First-principles data

At the r2SCAN+rVV10 level, V_O near the a-HfO$_{2}$/1L-WS$_{2}$ interface (3-coordinated site (all Hf) in amorphous HfO$_{2}$, 5.1 Å away from interface 2) (remark: one site in one model; one charge is only metastable; the same calculation in HSE06 missed its lab check) shows a transition level above valence band of monolayer WS2 (+1/0) of 2.08 eV.